Computed values

At the ωB97X-D3(BJ) level, gaseous RhF(CO)3⁻ (doublet, anion of: tricarbonylfluororhodium) shows a maximum C–Rh–F valence angle of 159 °.